With DFT-r2SCAN, we obtain for the 13 O atoms (those within 4 Å of the defect) at an O vacancy holding one H (charge -1; as H on metal; the missing O was bonded to 1 In, 1 Ga and 2 Zn; nearest metals Zn at 1.9 Å, Ga at 1.9 Å, In at 2.3 Å, Zn at 2.4 Å and Ga at 3.5 Å) in low-density a-InGaZnO₄ (ρ = 5.53 g/cm³) (remark: not checked against measurements; a learned potential made the glass; it may ionize in a larger cell; metals trap two of the electrons, and in HSE06 such forms are almost never as stable as charge +1; without the cell's charged background, about 0.2 eV higher per unit of positive charge) a mean initial-state chemical shift in O 1s binding energy with respect to the same sites in the defect-free host of -0.21 eV.